DFT results

When an unsupported nanowire of diameter 1.25 nm with its axis along [100], made of tetragonal NbAs (space group I4₁md) (modeled as a periodic Nb₁₂As₁₂ cell of 24 atoms) is calculated with r²SCAN (remark: partly reconstructed from the ideal cut; magnetic here, unlike the bulk, perhaps spuriously), the mean change in bond length after relaxation, relative to the as-cut structure is 3.9 % and the largest center-to-center distance between atoms across the nanowire is 12.1 Å. We ran transition-state theory on rev-vdW-DF2//r2SCAN+rVV10 on tricarbonyl(2,3-dimethylbutadiene)ruthenium adsorbed on bare Co(0001) (0.84 nm² cell, gas at 10 Pa) (remark: this method missed its lab check on desorption) and found that its log10 of the equilibrium fractional coverage of the molecular (non-dissociated) precursor state at 250 °C, ignoring its reactions is 0.0. We ran harmonic transition-state theory on RPBE//rev-vdW-DF2 on the reaction cyclo[CH2CH2CHCHCH]* → CpH* + H* on Ni/Si-terminated NiSi(010) (axes b < a < c) and found that its log10 of the forward rate coefficient in s⁻¹ at 200 °C is 7.9, its log10 of the forward rate coefficient in s⁻¹ at 300 °C is 8.8, its log10 of the forward rate coefficient in s⁻¹ at 400 °C is 9.4 and its common logarithm of the rate constant of the back reaction in s⁻¹ per site, at 300 °C and unit coverages is 6.3. When decomposition of adsorbed CCCCC to adsorbed CCC and adsorbed C2 on the Mo(110) surface is calculated with rev-vdW-DF2, the dTS(C–C) of the breaking bond is 1.95 Å, the ν‡ (magnitude of the imaginary frequency, fixed slab) is 311 cm^-1, the net adsorbate charge at the transition state from Bader analysis is -2.92 e and the ΔZPE‡ (forward) is -0.06 eV. When the carbon–palladium neutral-atom pair in isolation (lowest electronic state found, relative to the separated-atom limit) is calculated with scalar-relativistic Hartree-Fock (remark: not checked against measurements), the pair potential V(r) at r = 0.45 Å is 772.0 eV, the pair potential V(r) at r = 0.5 Å is 576.4 eV, the pair potential V(r) at r = 0.6 Å is 327.8 eV, the pair potential V(r) at r = 0.7 Å is 181.3 eV, the pair potential V(r) at r = 0.8 Å is 100.1 eV and the pair potential V(r) at r = 0.9 Å is 55.77 eV. When the reaction O-H* + Ru(EtCp)2 → O-Ru(EtCp)* + EtCpH (Ru(EtCp)2 = bis(ethylcyclopentadienyl)ruthenium) at a full inhibitor layer of (dimethylamino)trimethylsilane (bound by SiMe3(NMe2) + H* → SiC3H9* + C2H7N; 3.4 per nm²), less one molecule per cell, on silicon (100)-(2×1) surface in which every dimer carries one OH group and one hydrogen atom (OH always on the same side of the row) (A = 1.18 nm² per cell) is calculated with rev-vdW-DF2//r2SCAN+rVV10 (remark: not checked against measurements; the separated products may be too high), the ΔE_rxn (separated reactants → separated products) is 2.01 eV. When fcc Cu(100) surface covered by a thin TiN layer quenched from the melt (film areal density 45×10¹⁴ cm⁻², averaged over 2 structural models, A = 102 Å²) is calculated with r2SCAN + Boltzmann transport (remark: this method missed its lab check; a learned potential made the layer; so thin a layer can crystallize, which makes the result depend on the cell), the degree of diffuse electron scattering, 1 - p (0 when purely specular) is 0.963 and the thickness-normalized surface resistivity contribution, Δρ·t per surface, thick film is 10.99 μΩ cm nm. When an Al atom (bonded to 3 O at 1.87 to 1.97 Å and 3 W at 2.62 to 3.05 Å; 2.2 Å into the amorphous Al2O3 from the electrode's outer plane) in a stack of metal-insulator-metal structure with W(110) electrodes and an amorphous Al₂O₃ dielectric is calculated with LAK ΔSCF on r2SCAN geometries (remark: atoms' shifts narrowly missed their lab check; one small model of the interface; the stack has a lower, rebuilt form; the shift's zero is unsure by a few tenths of an eV; the frozen core made Al's shifts 12% off in test molecules), the Al 2p core-level shift with respect to the mean binding energy in a-Al₂O₃ 3–5.5 Å from the metal is -1.37 eV. We ran scalar-relativistic ωB97M-V on the phosphorus–palladium neutral-atom pair in isolation (lowest electronic state found, relative to the separated-atom limit) (remark: not checked against measurements) and found that its pair potential V(r) at r = 0.25 Å is 7486.7 eV, its pair potential V(r) at r = 0.3 Å is 4952.5 eV, its pair potential V(r) at r = 0.35 Å is 3449.0 eV, its pair potential V(r) at r = 0.4 Å is 2426.3 eV, its pair potential V(r) at r = 0.45 Å is 1734.3 eV and its pair potential V(r) at r = 0.5 Å is 1271.6 eV. When a Zn atom (bonded to 4 O at 1.91 to 1.97 Å) in amorphous In-Zn oxide (In:Zn = 1:1) (defect-free, quenched sample 4) is calculated with LAK on r2SCAN geometries (remark: such values missed their lab check; a learned potential made the glass), the ⁶⁷Zn NQCC (C_Q) is 24.2 MHz. We ran binary-encounter-Bethe (BEB) theory on Hartree-Fock orbitals with an ωB97M-V threshold on gaseous MoCp(CO) (name: carbonyl(cyclopentadienyl)molybdenum) (remark: not checked against measurements; Hartree-Fock's electronic state may differ from DFT's; a ground state's spin is unsure) and found that its total EI cross section (8 eV) is 0.432 Å², its total EI cross section (10 eV) is 1.29 Å², its total EI cross section (12 eV) is 2.67 Å², its total EI cross section (15 eV) is 4.57 Å², its total EI cross section (20 eV) is 8.31 Å² and its total EI cross section (30 eV) is 13.8 Å². We ran r2SCAN+rVV10 on r2SCAN geometries on an extra Na atom in porous organosilicate dielectric (SiCOH) with 2 CH3 : 3 Si (q = +1 e, Fermi level in mid-gap, arithmetic mean over the global-minimum sites of the cells) (remark: not checked against measurements; the glass is a bond-switching model) and found that its incorporation energy with respect to bulk Na is -1.34 eV and its solution energy relative to a free Na atom is -2.47 eV. We ran r²SCAN on an In atom (bonded to 6 O; 3.94 Å from the defect) at an O vacancy (charge 0; the missing O was bonded to 2 Ga and 1 Zn; nearest metals Ga at 1.6 Å, Zn at 1.6 Å, Ga at 1.7 Å, Zn at 3.1 Å and In at 3.3 Å) in amorphous InGaZnO₄ (remark: not checked against measurements; a learned potential made the glass; with the core hole its sign may differ) and found that its initial-state In 1s binding energy relative to the average for indium in the defect-free film is -0.08 eV and its defect-induced initial-state shift in the In 1s binding energy of the same atom is -0.10 eV. We ran r²SCAN on interstitial O in a stack of monoclinic HfO₂(001) sandwiched between TaN(001) electrodes (d = 2.0 Å from the electrode's outermost plane, interface 2, 7.5×10¹³ cm^-2) (remark: one site in one model; not checked against measurements) and found that its E_form (EF = electrode Fermi level, μ referenced to molecular O₂) is -5.98 eV. When a C atom (bonded to 3 H and N; C-N 1.46 Å) of intact adsorbed Hf(NMe2)4 on NH₂/NH-terminated a-Si₃N₄ (4.3 NH₂ nm⁻², 4.3 NH nm⁻²) (areal coverage of 0.86 per square nanometer) is calculated with PBEsol ΔSCF on r2SCAN+rVV10 geometries (remark: its lab check passed, but had no case like this; one small patch, and a learned potential made the glass; the surface is metastable, as it has a lower form; a bond of the surface opens), the C 1s binding energy (referenced to the vacuum level of the adsorbate-free surface, calibrated to one measured line) is 289.18 eV. We ran transition-state theory on rev-vdW-DF2//r2SCAN+rVV10 on the reaction Si (adatom) + Ga (top layer) → Si (top layer) + Ga (adatom) (an adatom's exchange into the top layer) on unpassivated clean GaAs(110) surface (A = 1.35 nm² per surface cell) (remark: not checked against measurements) and found that its log10 of the rate constant in s⁻¹ at 400 °C is 8.8, its log10 of the rate constant in s⁻¹ at 550 °C is 9.6 and its log10 of the rate constant in s⁻¹ at 700 °C is 10.1.